Calculated properties

Fm-3m Pt(110) on F-43m GaP(110) by r²SCAN+rVV10 with HSE06 band edges (remark: this method failed a lab check: a barrier's change between two metals on one substrate) → electron Schottky barrier 1.16 eV, hole Schottky barrier 1.05 eV [measured: Pt on GaP: Schottky barrier for electrons 1.45 eV (300 K, n-type), Schottky barrier for holes 0.84 eV ((110) face, laterally homogeneous, image-force corrected, I/V)]
crystalline TaV on top of a-Al2O3, with 4.5 O/nm² at the interface by r²SCAN (remark: a learned potential made the glass; this method failed its lab check) → effective work function 3.937 eV
crystalline NiW on amorphous HfSiO4 with 4.5 O/nm² between them by r²SCAN (remark: a learned potential made the glass; this method failed its lab check) → effective work function 4.900 eV
cobalt monosilicide (100)/LaMg(100) interface by r²SCAN+rVV10 → separation work 2.87 J/m^2, shortest interatomic distance across the interface 2.53 Å, work function difference (film minus the substrate) 2.09 eV
Ru3Cu on amorphous Al2O3 by r²SCAN (remark: a learned potential made the glass) → electrode work function (WF) after interface cleavage 4.394 eV, rigid work of separation 1.504 J/m^2
aluminum nitride (000-1) with a WIr3 overlayer by r²SCAN with HSE06 band edges (remark: this method failed its lab check) → electron Schottky barrier 2.42 eV, hole Schottky barrier 3.19 eV
lanthanum oxyfluoride (001)/titanium nitride (100) interface by r²SCAN+rVV10 (remark: an idealized interface; this method failed its lab check) → inverse interface capacitance 1/Ci (ions relaxed) -0.2 m²/F, extra SiO₂-equivalent thickness with electronic and lattice screening -0.1 Å
Sr2Ru3O10(10-1)/Bi2OS2(001) interface by r²SCAN+rVV10 (remark: this method failed a lab check: work of separation) → separation work 0.81 J/m^2
Co2MnSi(111)/cubic carbon(111) interface by r²SCAN+rVV10 → shortest interatomic distance across the interface 1.86 Å
F-43m BP(110) on P63/m Si3N4(10-10) by r²SCAN+rVV10 → separation work 2.24 J/m^2, shortest interatomic distance across the interface 1.55 Å, potential step due to the interface dipole -0.07 eV
amorphous SiO2/largely crystalline HfO2 with a mixed oxide layer of 50% Dy and 50% La by r²SCAN (remark: a learned potential made the glass) → ΔVt -0.479 V, additional thickness 2.745 Å, excess energy per cation over the crystalline oxide -0.327 eV
HfPdSn(100)/magnesium selenide (100) interface by r²SCAN+rVV10 → separation work 1.03 J/m^2, shortest interatomic distance across the interface 2.61 Å, potential step due to the interface dipole 0.39 eV
Pnnm CaBr2(100) on Fd-3m ZnAl2S4(100) by r²SCAN+rVV10 with HSE06 band edges → valence band offset (film relative to the substrate) -0.67 eV, conduction band offset (film relative to the substrate) 1.80 eV
Pnma Sr2Ge(100) on P63/mmc InSe(0001) by r²SCAN+rVV10 → separation work 0.54 J/m^2, shortest interatomic distance across the interface 3.11 Å, potential step due to the interface dipole -1.92 eV
strontium peroxide (001)/scandium(III) sulfide (001) interface by r²SCAN+rVV10 with HSE06 band edges → valence band offset (film relative to the substrate) -1.61 eV, conduction band offset (film relative to the substrate) 1.17 eV
interface of AlGaN (43.75% Al) with AlGaN (68.75% Al), coherently strained to (0001)-oriented Al0.6875Ga0.3125N by HSE06 with spin–orbit coupling (remark: this method failed a lab check: barrier for holes) → valence band offset (first layer relative to the second layer) 0.189 eV
ruthenium(0001) coating on tin dioxide (101) by r²SCAN+rVV10 with HSE06 band edges → electron Schottky barrier 0.23 eV
amorphous Zr1O1.71N0.19 on monolayer MoS2 by r²SCAN with hybrid band edges (remark: a learned potential made the glass; this method failed its lab check) → conduction band offset (insulator relative to the semiconductor) 1.592 eV, valence band offset (semiconductor relative to the insulator) 1.056 eV
dinickel silicide (001) on a tin monoxide (001) substrate by r²SCAN+rVV10 with HSE06 band edges (remark: this method failed a lab check: a barrier's change between two metals on one substrate) → electron Schottky barrier 0.02 eV, hole Schottky barrier 0.22 eV
Cd on CdZnTe2(110) by r²SCAN with HSE06 band edges (remark: this method failed a lab check: a barrier's change between two contacts on one III–V crystal; this method failed a lab check: a barrier's change between two nitrides or other such compounds on Si or Ge) → electron Schottky barrier 0.67 eV, hole Schottky barrier 0.81 eV
zirconium tritelluride (001)/KDyS2(10-14) interface by r²SCAN+rVV10 → shortest interatomic distance across the interface 3.44 Å, potential step due to the interface dipole 0.07 eV
amorphous Sc0.7Ga0.3O1.5 on GaN by r²SCAN with hybrid band edges (remark: a learned potential made the glass) → valence band offset (semiconductor relative to the insulator) 1.081 eV
TbHg(110) on an YNiBi(110) substrate by r²SCAN+rVV10 with HSE06 band edges (remark: this method failed a lab check: a barrier's change between two metals on one substrate; 4f levels left out) → electron Schottky barrier 0.12 eV, hole Schottky barrier 0.10 eV
cadmium selenide (10-10) with a VRh overlayer by r²SCAN with HSE06 band edges (remark: this method failed its lab check) → electron Schottky barrier -0.06 eV, hole Schottky barrier 1.47 eV
ruthenium(0001) coating on corundum-structured indium oxide (01−12) by r²SCAN+rVV10 with HSE06 band edges → electron Schottky barrier -0.03 eV
thorium mononitride (100)/hexagonal cadmium selenide (11-20) interface by r²SCAN+rVV10 (remark: this method failed a lab check: work of separation) → separation work 1.36 J/m^2
P4/nmm SrHBr(001) on P63/m Si3N4(10-10) by r²SCAN+rVV10 → separation work 0.43 J/m^2, shortest interatomic distance across the interface 2.50 Å, potential step due to the interface dipole -1.30 eV
hafnium silicate (100)/magnesium hydride (110) interface by r²SCAN+rVV10 → separation work 1.00 J/m^2, shortest interatomic distance across the interface 1.97 Å, potential step due to the interface dipole -0.12 eV
P4/mmm MnGa(001) on Im-3m Ta(110) by r²SCAN+rVV10 → separation work 4.63 J/m^2, shortest interatomic distance across the interface 2.68 Å
TmTl(110)/calcium fluoride (110) interface by r²SCAN+rVV10 → shortest interatomic distance across the interface 2.31 Å, potential step due to the interface dipole 3.19 eV
Ta in Au at 700 K by r²SCAN → GB segregation free energy -0.162 eV, E_seg at the most stable site -0.235 eV, solute relaxation volume 0.408 Å3
ruthenium(0001) coating on rutile-structured germanium dioxide (100) by r²SCAN+rVV10 (remark: this method failed a lab check: a work of adhesion's change between two substrates) → ideal work of separation (W_sep) 1.62 J/m^2, effective work of adhesion min(W_sep, 2γ_metal) 1.62 J/m^2, wetting angle θ 120 °